LaRu2GeN (space group Cmcm, orthorhombic), (100) facet, 7.9 Å slab; HSE06; electronic density of states near the Fermi level (within about 0.2 eV): 0.485 states/eV per atom
NiCu (space group C2/m, monoclinic); WC; electronic density of states near the Fermi level (within about 0.2 eV): 1.008 states/eV per atom; mean Fermi velocity ⟨v_F⟩: 2.344 10⁵ m/s; electron spin polarization in an energy window around E_F: -30.67 %; maximum spin magnetic moment on a single atom: 0.205 μ_B
Au2Ag3 (space group C2/m), (001) surface, 9.1 Å film; vdW-DF-cx; electronic density of states near the Fermi level (within about 0.2 eV): 0.313 states/eV per atom
Ni4Au2Sn7, (001) film, about 8 Å thick (on the ordered crystal's own axes), with In for the outermost Sn; HSE06; electronic density of states near the Fermi level (within about 0.2 eV): 0.459 states/eV per atom
La3SnSb2 (space group Immm, orthorhombic), (100) facet, 9.0 Å slab; r2SCAN+SOC; electronic density of states near the Fermi level (within about 0.2 eV): 0.417 states/eV per atom
LaPd6Te2 (space group I4mm), (100) surface, 8.2 Å film; PBEsol; electronic density of states near the Fermi level (within about 0.2 eV): 0.562 states/eV per atom
Ca3PdIn3Ge2 (space group P-62m, hexagonal), (10-10) facet, 18.9 Å slab; PBEsol (remark: doubtful); electronic density of states near the Fermi level (within about 0.2 eV): 0.443 states/eV per atom
BaRu2Ge2 (space group Fddd), (010) surface, 7.9 Å film; GAM; electronic density of states near the Fermi level (within about 0.2 eV): 0.770 states/eV per atom
Ta3Mo8 (space group C2/m), (100) surface, 11.3 Å film; HSE06; electronic density of states near the Fermi level (within about 0.2 eV): 0.544 states/eV per atom
Sc2HfIr2 (space group P-3m1, trigonal), (11-20) facet, 4.5 Å slab; vdW-DF3-opt2; electronic density of states near the Fermi level (within about 0.2 eV): 1.026 states/eV per atom
Hf3TaNb2C6 (space group C2/m, monoclinic), (010) facet, 9.6 Å slab; HSE06; electronic density of states near the Fermi level (within about 0.2 eV): 0.272 states/eV per atom
In5Al (space group Cmmm, orthorhombic), (100) facet, 10.1 Å slab; HSE06 (remark: doubtful); electronic density of states near the Fermi level (within about 0.2 eV): 0.330 states/eV per atom